Crystal  Space group  Case  Method  Remark  Compression modulus [GPa]  experiment
Zr6C  P-31m  -  HSE06 hybrid DFT  -  107  -
TaC (tantalum monocarbide)  P6₃/mmc, no. 194  -  PET-OMAD-S (machine-learned potential)  -  254  TaC (Fm-3m): bulk modulus = 330 GPa
Ni₂LaMgP₂  P-3m1, no. 164  -  SevenNet-l3i5 (machine-learned potential)  -  129  -
BiLiS  P2₁/m, no. 11  -  rev-vdW-DF2  -  24  -
TlCuTe₂  P-4m2, no. 115  -  WC  -  44  -
Nb₂Zr₂B₃  C2/m, no. 12  -  DFT (PBEsol)  -  160  -
ScGaGe  Cmcm  on the lattice of ScSiGe  HSE06 hybrid DFT  -  101  -
AlY  Cmcm, no. 63  -  DFT (PBEsol)  -  62  -
CdMg₅  Amm2, no. 38  using the Mg₅In cell parameters  PET-OMAD-S (machine-learned potential)  -  34  -
Cu2ZnGeS4  Aem2  -  PET-OMat-S (machine-learned potential)  -  74  -
Cu₂MgSiTe₄  I-42m, no. 121  -  PET-OMat-S+D3(BJ) (machine-learned potential)  -  54  -
PdCu2Sn4  C2/m  -  DFT (PBEsol)  -  92  -
Al₂Ca₃P₄  C2/c, no. 15  -  DFT (PBEsol)  -  61  -
In3GaN4  Pm-3m  -  r2SCAN meta-GGA  -  192  -
Ge₂HfSiO₈  Pmmm, no. 47  -  DFT (PBEsol)  -  243  -
Hf₂In₄SiO₁₂  P1, no. 1  -  PET-MAD-S 1.6 (machine-learned potential)  -  190  -
Fe₂LuYCGe₂  Cm, no. 8  -  PET-OMat-S (machine-learned potential)  -  117  -
Mg3Zn4Te7  Cm  on the lattice of Cd3Zn4Te7  DFT (PBEsol)  -  42  -
AgPtLa₂Mg₄  Amm2, no. 38  -  HSE06 hybrid DFT  -  54  -
V4C2InSn  P-6m2  on the lattice of V4C2SnGe  MACE-MPA-0 (machine-learned potential)  -  216  -
PtCo₈  I4/mmm, no. 139  using the Co₈Ni cell parameters  DFT (PBEsol)  -  309  -
Co₂MgCa₂  Immm, no. 71  using the Ca₂MgRh₂ cell parameters  r2SCAN meta-GGA  doubtful  47  -
Pt₄BSi  C2/m, no. 12  -  MACE-MPA-0 (machine-learned potential)  -  189  -
BiCrS₂  C2/m, no. 12  -  DFT (PBEsol)  doubtful: it relaxed to a cell whose proportions differ from the given one's by over 8%  79  -
Al₄AgNi₂  R3m, no. 160  -  EAM (force field)  doubtful: it relaxed to a cell whose proportions differ from the given one's by over 8%  100  -
PtZn3  I4/mmm  -  r2SCAN meta-GGA  -  151  -
S (sulphur)  Pm-3m, no. 221  -  HSE06 hybrid DFT  -  98  S (Fddd): bulk modulus = 7.61 GPa (298 K)
Pd₂PtAl₅  I4/mmm, no. 139  using the Al₅PtNi₂ cell parameters  PET-OMat-S (machine-learned potential)  -  218  -
PbBa₂Te₃  P-3m1, no. 164  -  HSE06 hybrid DFT  -  34  -
VCsCl₆  F-43m, no. 216  -  r2SCAN meta-GGA  -  7  -
Cs₂TeCl₄Br₂  I4/mmm, no. 139  -  DFT (PBEsol)  -  11  -
CaCdPH  R-3m  -  MACE-MPA-0+D3(BJ) (machine-learned potential)  -  53  -